Simulation summary

Within PBEsol on rescaled r2SCAN geometries, an excess oxygen atom in a-W39Si23N38 (mean over cells, most stable site half filled in equilibrium with ideal triplet O2 gas) (remark: not checked against measurements; a most stable site has a host atom moved to another place, and a lower one may have been missed; a site's energy may be too low, if the glass itself settled; a cell of the glass isn't fully settled; a learned potential made the glass) is found to have a log10 of the gas pressure in bar (25 °C) of -115.4, a log10 of the gas pressure in bar (100 °C) of -90.3 and a log10 of the gas pressure in bar (400 °C) of -45.8.
Within r²SCAN, an excess oxygen atom in a-Ru46W28N26 (mean over cells, most stable site half filled in equilibrium with ideal triplet O2 gas) (remark: not checked against measurements; a site's energy may be too low, if the glass itself settled; a most stable site has a host atom moved to another place, and a lower one may have been missed; the glass itself settled at a site, which makes this unsure; a learned potential made the glass) is found to have a log10 of the gas pressure in bar (25 °C) of -69.1, a log10 of the gas pressure in bar (100 °C) of -53.3 and a log10 of the gas pressure in bar (400 °C) of -25.3.
Within r²SCAN, an excess fluorine atom in a-TaC (mean over cells, most stable site half filled in equilibrium with ideal F2 gas) (remark: not checked against measurements; the glass itself settled at a site, which makes this unsure; a most stable site has a host atom moved to another place, and a lower one may have been missed; a site's energy may be too low, if the glass itself settled; a learned potential made the glass) is found to have a log10 of the gas pressure in bar (25 °C) of -130.4, a log10 of the gas pressure in bar (100 °C) of -102.5 and a log10 of the gas pressure in bar (400 °C) of -53.2.
an excess nitrogen atom in a-Ta50N32O18 (mean over cells, most stable site half filled in equilibrium with ideal N2 gas) was studied in PBEsol on rescaled r2SCAN geometries (remark: not checked against measurements; a site's energy may be too low, if the glass itself settled; a most stable site has a host atom moved to another place, and a lower one may have been missed; a cell of the glass isn't fully settled; a learned potential made the glass), where its log10 of the gas pressure in bar (25 °C) equals -70.5, its log10 of the gas pressure in bar (100 °C) equals -54.5 and its log10 of the gas pressure in bar (400 °C) equals -26.2.
an excess oxygen atom in a-WN (mean over cells, most stable site half filled in equilibrium with ideal triplet O2 gas) was studied in r²SCAN (remark: not checked against measurements; a most stable site has a host atom moved to another place, and a lower one may have been missed; the glass itself settled at a site, which makes this unsure; a learned potential made the glass), where its log10 of the gas pressure in bar (25 °C) equals -85.8, its log10 of the gas pressure in bar (100 °C) equals -66.6 and its log10 of the gas pressure in bar (400 °C) equals -32.6.